At the HSE06 level, the Al–C complex (Al_Zr–C_O) in ordered Hf0.5Zr0.5O2 (Pc, monoclinic) (polar orthorhombic phase, Hf and Zr in alternate (001) planes, charge 0, spin 1/2, on the O site with 1 Hf and 2 Zr at a mean 2.11 Å, about C1 symmetry, nucleus: O with 1 Zr at 2.03 Å and 2 Hf at 2.04 to 2.12 Å, 3.07 Å from the atom with the most spin) (remark: the sign means little, as η is near 1) shows an eQV_zz/h at the ¹⁷O nucleus of -0.61 MHz and an EFG asymmetry parameter η of 0.90.

At the PBEsol on HSE06 geometries level, substitutional Co on the Ti site (Co_Ti) in tetragonal strontium titanium oxide (I4/mcm, tetragonal) (charge 0, spin 1/2, about C1 symmetry, nucleus: Sr with 12 O at 2.68 to 2.83 Å, 3.33 Å from the atom with the most spin) (remark: some of the distortion may be the host's own; the isotropic part lacks core polarization) shows an a_iso(⁸⁷Sr) of -1.59 MHz and an axial part (A∥ − A_iso)/2 of the ⁸⁷Sr hyperfine interaction of -0.50 MHz.

According to RPBE//rev-vdW-DF2, the reaction Ti(CH3CH(CH3)O)4(g) → Ti(s) + 3 CH3C(CH3)O(g) + CH3CH2CH3(g) + H2O(g) (remark: this method missed its lab check, putting depositions too far uphill) has a reaction energy from total electronic energies of 4.38 eV, a free energy change of the reaction at 200 °C, 1 bar of each gas of 0.86 eV, a free energy change of the reaction at 300 °C, 1 bar of each gas of 0.20 eV and a free energy change of the reaction at 400 °C, 1 bar of each gas of -0.46 eV.

According to r²SCAN+rVV10, HfSSe(Se-Hf-S)/SnS2 in AbC AbC stacking, HfSSe on top and its atoms listed from the bottom (sites lettered from the bottom, anions in capitals, strained to a common lattice) (remark: not checked against measurements) has a Γ-point valence band edge referenced to the upper vacuum level of -6.092 eV, a layer-projected weight of the valence band maximum (VBM) on layer 1 from the bottom of 0.00 %, a layer-projected weight of the valence band maximum (VBM) on layer 2 from the bottom of 100 %, a conduction band edge at M with respect to the vacuum level above the slab of -5.180 eV, a CBM weight on layer 1 from the bottom of 69 % and a CBM weight on layer 2 from the bottom of 31 %.

At the LAK on r²SCAN geometries level, an O atom (bonded to 2 Ga and 1 Zn; 1.84 Å from the defect) at an O vacancy (charge +2; the missing O was bonded to 1 Ga and 3 Zn; nearest metals Zn at 2.2 Å, Ga at 2.2 Å, Zn at 2.2 Å, Zn at 2.6 Å and Ga at 3.2 Å) in amorphous mixed oxide of indium, gallium and zinc in the atomic proportions 2:1:3 (remark: such values missed their lab check; a learned potential made the glass; includes a lasting rearrangement of the glass) shows a ¹⁷O quadrupole coupling C_Q (eQV_zz/h) of 4.13 MHz.

According to HSE06 (relaxed in HSE06), interstitial O in amorphous In-Zn-O with an In/Zn atomic ratio of 5/1 (at a site where it rests at charge 0 as a peroxide ion, with O bonded to In at 2.19 Å, In at 2.20 Å, In at 2.64 Å, and O bonded to In at 2.13 Å, In at 2.29 Å, Fermi level at the conduction band minimum, against ½O2) (remark: a learned potential made the glass; not checked against measurements, and a related check on crystals missed; one site in one model; a lower form of another sort isn't counted) has an E^f (q = -1) of 0.57 eV.

According to LAK on r²SCAN geometries, a Ga atom (bonded to 4 O; 2.76 Å from the defect) at an O vacancy holding two H (charge +2; as one H on metal and a hydroxyl; the missing O was bonded to 2 In and 1 Ga; nearest metals In at 2.0 Å, In at 2.1 Å, Ga at 2.8 Å, Ga at 3.0 Å and Ga at 3.4 Å) in amorphous mixed oxide of indium, gallium and zinc in the atomic proportions 3:2:1 (remark: such values missed their lab check; a learned potential made the glass) has a NQCC C_Q for Ga-71 of 12.5 MHz.

According to BEEF-vdW on rescaled rev-vdW-DF2 geometries, subsurface interstitial B under the Si-terminated tetragonal WSi2(112) surface (1.2 B atoms/nm², most stable site up to 2.15 Å deep) (remark: the same calculation in rev-vdW-DF2 missed its lab check on pure metals; reference state: metastable, as a structure with a displaced host atom lies lower) has an energy relative to adsorbed B of -0.63 eV.

At the DD-PBE0 on HSE06 geometries level, Al on Hf's site next to F on O's site in HfO2 (Pca21) (charge -1, spin 1/2, on the O site with 3 Hf at a mean 2.10 Å, about C1 symmetry, nucleus: Hf with 7 O at 2.05 to 2.28 Å, 3.24 Å from the atom with the most spin) (remark: this charge is never the stable one; the electron may be partly the host's own) shows a spin density integrated over the atom's Voronoi cell of 0.215 electrons.

At the r²SCAN+rVV10 level, the band of the twist of CH2 bonded to C and three Ru (mixed with the rock of CH3 bonded to C; one mode per cell) at the reacting site before the step Et* → CH2=CH2* + H* (earlier: Et is adsorbed alone) on bare Ru(0001) (1.0 nm² cell) (remark: not checked against measurements) shows an integrated IR absorption intensity per cell, polarised along the surface normal of 0.0 km/mol.

At the HSE06 on r²SCAN geometries level, an In atom (bonded to 6 O at 2.10 to 2.35 Å) in amorphous In-Zn mixed oxide with a molar In-to-Zn ratio of 2:1 (defect-free, quenched sample 7) (remark: such values missed their lab check, which had only other elements; a learned potential made the glass) shows an indium-115 quadrupolar coupling C_Q of -260 MHz.

At the r²SCAN on r²SCAN+rVV10 geometries level, a surface Zn atom (bonded to 4 O; 1.2 Å below the adsorbate-free surface's top heavy atom) beside intact adsorbed H2S on ZnO(0001) (wurtzite, hydroxylated, 5.6 bridging OH/nm²) (coverage 0.92 per nm²) (remark: the slab has an unscreened polarization field; at best metastable, as a reacted form is lower; a bond of the surface opens) shows a ground-state partial charge on Zn from Bader analysis of 1.28 e and a Bader charge on Zn in the core-hole state, including the charge of the hole of 1.87 e.